DFT results

VPt4Pd2 (space group C2/m), (1 1 0) facet, 10.5 Å film by HSE06 (remark: doubtful: it includes the strain energy of another functional's geometry) → surface energy 1.86 J/m²
TiCuAl2 (space group P4/mmm) by MACE-MPA-0 (machine-learned potential) (remark: doubtful: it relaxed to a cell whose proportions differ from the given one's by over 8%) → mean atomic volume 14.5 A^3/atom
W3MoSSe7 (space group Pm), As(Se) (site 6 of 7), 1 in 14 by r2SCAN+rVV10 → lattice constant a 5.710 angstrom, lattice parameter b 3.296 angstrom, c-axis length 12.87 angstrom, average distance from the dopant site to its 3 nearest neighbors 2.528 angstrom, change in cell volume per atom -0.854 %
LaPdGe2Si (space group I4mm), (100) surface, 6.7 Å film by PET-OMAD-S (machine-learned potential) → surface energy 0.79 J/m²
Ta3RuSe8 (space group Cm), I substituting for Se (site 2 of 4), 1 in 16 by r2SCAN (remark: doubtful: a reported test of magnetic order or of stability may not show what is said of it) → electronic density of states near the Fermi level (within about 0.4 eV) 0.291 states/eV per atom
L12 ZrAl3, (1 1 1) facet, 9.4 Å film by LDA → work function φ 4.59 eV [experiment: ZrAl3 (phase not stated): work function = 3.31 eV (1400 K, approximate)]
Ti4O5 (space group I4/m), C(O) (5-fold site), 20% C by PBEsol → electronic density of states near the Fermi level (within about 0.4 eV) 0.349 states/eV per atom
WSnS2Se2 (space group Cm), two-dimensional structure, 1 layer by HISS → electronic density of states near the Fermi level (within about 0.2 eV) 0.232 states/eV per atom
CuGe2As3 (space group Imm2), (0 1 0) facet, 5.9 Å film by r2SCAN → mean distance to the closest neighbouring atom 2.440 angstrom, separation of the film's two opposite outermost atomic planes 4.453 angstrom, shortest interatomic distance 2.431 angstrom
IrPtGe2 (space group P21/m), (0 0 1) facet, 6.2 Å film by r2SCAN → mean distance to the closest neighbouring atom 2.437 angstrom, separation of the film's two opposite outermost atomic planes 5.029 angstrom, shortest interatomic distance 2.422 angstrom
CoNiIn12 (space group I4/mmm) by PBEsol → electronic density of states near the Fermi level (within about 0.4 eV) 0.547 states/eV per atom, excess enthalpy over a mechanical mixture of P4/mmm NiIn6 and P4/mmm CoIn6 0.170 meV/atom
Ti5TaAl6 (space group Cmmm), substitutional vanadium on the titanium site (next to 8 Al, 1 Ta and 3 Ti), 1 in 15 by HSE06 → electronic density of states near the Fermi level (within about 0.4 eV) 0.494 states/eV per atom
HfTaNb6 (space group Amm2), Mn substituting for Ta, 25% Mn by PBEsol → electronic density of states near the Fermi level (within about 0.4 eV) 1.328 states/eV per atom
In6AsP5 (space group P31m) by GFN1-xTB (tight binding) → polycrystalline P-wave velocity 4.496 km s⁻¹, transverse sound velocity v_t of the polycrystalline aggregate 2.202 km s⁻¹, Θ_D (elastic) 245.9 K
BaCu2P2 (space group P4/nmm), (1 0 0) facet, 6.3 Å film by r2SCAN+D3(BJ) → electronic density of states near the Fermi level (within about 0.2 eV) 0.487 states/eV per atom
CuInCr4Se8 (space group I-4m2), As(Se) (next to 3 Cr and 1 Cu), 1 in 16 by PBEsol → lattice constant a 7.407 angstrom, c-axis length 10.46 angstrom, average distance from the dopant site to its 4 nearest neighbors 2.424 angstrom, change in cell volume per atom -0.909 %
Sr2AuSb (space group Fm-3m), (1 1 0) facet, 8.2 Å film by r2SCAN → conduction band minimum below the vacuum level 2.87 eV
theta-TaN (space group P-6m2) by r2SCAN+rVV10 → electronic density of states near the Fermi level (within about 0.4 eV) 0.037 states/eV per atom
Sc2ZrN3 (space group Immm), (0 0 1) facet, 4.8 Å film by r2SCAN → electronic density of states near the Fermi level (within about 0.2 eV) 0.348 states/eV per atom
SrGaAlSe4 (space group P4/nbm), (1 0 0) facet, 11.5 Å film by HSE06 → ionisation energy 6.65 eV
BaMnF4 (space group Cmc21), (0 1 0) facet, 7.5 Å film by PBEsol (remark: not the ground state) → conduction band minimum below the vacuum level 2.13 eV
Be2Zn2TeSe3 (space group Pm) by PET-MAD-S 1.6+D3(BJ) (machine-learned potential) → bulk modulus K 65 GPa
D024 TiPt3, Si(Pt) (site 2 of 2), 1 in 24 by PBEsol → substitutional energy 0.51 eV
In4P3Sb (space group Pmm2), neutral V(P) (site 2 of 2), 32-atom cell by r2SCAN → mean outward relaxation of the nearest neighbours around the defect -0.201 angstrom, maximum host-atom displacement 0.481 angstrom
Ir2Zn2B (space group P4/mbm), (1 0 0) facet, 5.7 Å film by PBEsol → work function φ 4.58 eV
Mg2TiAu3 (space group P4/mmm) by r2SCAN → electronic density of states near the Fermi level (within about 0.2 eV) 0.464 states/eV per atom, spin polarization P close to the Fermi level 15.35 %, largest atomic spin magnetic moment 0.937 Bohr magnetons
YPtNi (space group P-62m), (10-10) facet, 11.7 Å film by PBEsol → electronic density of states near the Fermi level (within about 0.2 eV) 0.703 states/eV per atom
Ca4Mg (space group I4/m), (1 1 0) facet, 13.6 Å film by LDA (remark: doubtful: it includes the strain energy of another functional's geometry) → surface energy 0.57 J/m²
RhNiCuZn (space group F-43m), Cd(Cu), 1 in 8 by PBEsol → electronic density of states near the Fermi level (within about 0.4 eV) 1.223 states/eV per atom
TaWC (space group P-3m1), Nb substituting for Ta (site 2 of 2), 25% Nb by r2SCAN → electronic density of states near the Fermi level (within about 0.4 eV) 0.339 states/eV per atom
HfTa4C5 (space group I4/m) by r2SCAN → formation energy -0.84 eV per atom
InGa3Se3S, two-dimensional structure by HISS → computed largest energy gap near the Fermi level 3.050 eV, computed ε(lowest unoccupied) − ε(highest occupied) 3.050 eV